[rev-vdW-DF2] unmodified ZrO2(001) in the monoclinic phase, ordered monolayer of the phosphonic acid C6H7O3P (R-PO(OH)2 → RPO3H* + H*, R = phenyl, H* on a surface anion), 3.73 molecules per nm², 1 per cell (remark: this kind of calculation missed its lab check; such changes were mostly too negative; the surface may rebuild to a lower form; includes a rearrangement of the surface): work function shift relative to the uncoated surface, from the vacuum potential step in the absence of band bending = -1.46 eV
[rev-vdW-DF2] bare AlN(10-10), ordered monolayer of the alcohol C12H26O (R-OH → RO* + H*, R = dodecyl, H* on a surface anion), 4.32 molecules per nm², 2 per cell (remark: this kind of calculation missed its lab check; such changes were mostly too negative): work function shift relative to the uncoated surface, from the vacuum potential step in the absence of band bending = -0.19 eV
[rev-vdW-DF2] bare θ-TaN(0001), ending in Ta, ordered monolayer of the thiol C4H10S (R-SH → RS* + ½ H2, R = butyl), 3.84 molecules per nm², 2 per cell (remark: this kind of calculation missed its lab check; such changes were mostly too negative): ΔWF upon coating = -1.91 eV
[r2SCAN+rVV10 on rev-vdW-DF2 geometries] bare Pd(111) surface, ordered monolayer of the carboxylic acid C19H38O2 (R-COOH → RCOO* + ½ H2, R = octadecyl), 4.36 molecules per nm², 2 per cell (remark: this kind of calculation missed its lab check; r2SCAN+rVV10's magnetism here may be an artefact; such changes were mostly too negative): ΔWF upon coating = -1.11 eV
[rev-vdW-DF2] bare Pt(111), ordered monolayer of the carboxylic acid C13H10O2 (R-COOH → RCOO* + ½ H2, R = biphenyl-4-yl), 5 molecules per nm², 2 per cell (remark: this kind of calculation missed its lab check; such changes were mostly too negative): ΔWF upon coating = -2.41 eV
[r2SCAN+rVV10 on rev-vdW-DF2 geometries] bare wurtzite ZnO(10-10), ordered monolayer of the thiol C11H24OS (R-SH → RS* + H*, R = 11-hydroxyundecyl, H* on a surface anion), 4.47 molecules per nm², 3 per cell (remark: this kind of calculation missed its lab check; such changes were mostly too negative): work function shift relative to the uncoated surface, from the vacuum potential step in the absence of band bending = -0.86 eV
[BEEF-vdW on rev-vdW-DF2 geometries] bare Co(0001) surface, ordered monolayer of the phosphonic acid C18H39O3P (R-PO(OH)2 → RPO3H* + ½ H2, R = octadecyl), 4.76 molecules per nm², 1 per cell (remark: this kind of calculation missed its lab check; such changes were mostly too negative): ΔWF upon coating = -1.43 eV
[rev-vdW-DF2] bare Ag(111) surface, ordered monolayer of the carboxylic acid C7HF5O2 (R-COOH → RCOO* + ½ H2, R = pentafluorophenyl), 2.78 molecules per nm², 1 per cell (remark: this kind of calculation missed its lab check; such changes were mostly too negative): ΔWF upon coating = 0.72 eV
[BEEF-vdW on rev-vdW-DF2 geometries] bare Cu(100) surface, ordered monolayer of the carboxylic acid C7H5F9O2 (R-COOH → RCOO* + ½ H2, R = 1H,1H,2H,2H-perfluorohexyl), 3.16 molecules per nm², 1 per cell (remark: this kind of calculation missed its lab check; such changes were mostly too negative): ΔWF upon coating = 0.82 eV
[BEEF-vdW on rev-vdW-DF2 geometries] diamond(111), with one H on each top C atom, ordered monolayer of the alkyne C14H26 (C-H* + R-C≡CH → C-CH=CHR*, R = dodecyl), 4.56 molecules per nm², 1 per cell (remark: this kind of calculation missed its lab check; such changes were mostly too negative): work function shift relative to the uncoated surface, from the vacuum potential step in the absence of band bending = -0.41 eV
[BEEF-vdW on rev-vdW-DF2 geometries] bare Au(111), ordered monolayer of the sulfonic acid C12H26O3S (R-SO3H → RSO3* + ½ H2, R = dodecyl), 4.58 molecules per nm², 1 per cell (remark: this kind of calculation missed its lab check; such changes were mostly too negative; without the herringbone reconstruction): ΔWF upon coating = -1.20 eV
[r2SCAN+rVV10 on rev-vdW-DF2 geometries] bare RuAl(110), ordered monolayer of the thiol C11H25NS (R-SH → RS* + ½ H2, R = 11-aminoundecyl), 5.32 molecules per nm², 2 per cell (remark: this kind of calculation missed its lab check; r2SCAN+rVV10's magnetism here may be an artefact; such changes were mostly too negative): ΔWF upon coating = -0.78 eV
[optB88-vdW on rev-vdW-DF2 geometries] bare Rh(111) surface, ordered monolayer of the phosphonic acid C6H6F9O3P (R-PO(OH)2 → RPO3H* + ½ H2, R = 1H,1H,2H,2H-perfluorohexyl), 3.22 molecules per nm², 2 per cell (remark: this kind of calculation missed its lab check; such changes were mostly too negative; noisy by about 0.05 eV): ΔWF upon coating = 0.05 eV
[r2SCAN+rVV10 on rev-vdW-DF2 geometries] bare W(110) surface, ordered monolayer of the thiol C6HF5S (R-SH → RS* + ½ H2, R = pentafluorophenyl), 2.83 molecules per nm², 1 per cell (remark: this kind of calculation missed its lab check; such changes were mostly too negative; a packing with broken molecules is lower, so the layer may not last): ΔWF upon coating = -0.25 eV
[BEEF-vdW on rev-vdW-DF2 geometries] clean TiO2 anatase (101), ordered monolayer of the carboxylic acid C7HF5O2 (R-COOH → RCOO* + H*, R = pentafluorophenyl, H* on a surface anion), 2.58 molecules per nm², 1 per cell (remark: this kind of calculation missed its lab check; such changes were mostly too negative): work function shift relative to the uncoated surface, from the vacuum potential step in the absence of band bending = -0.54 eV
[r2SCAN+rVV10 on rev-vdW-DF2 geometries] bare Ni(111) surface, ordered monolayer of C6H6O (R-OH → RO* + ½ H2, R = phenyl), 3.21 molecules per nm², 1 per cell (remark: this kind of calculation missed its lab check; such changes were mostly too negative): ΔWF upon coating = -1.42 eV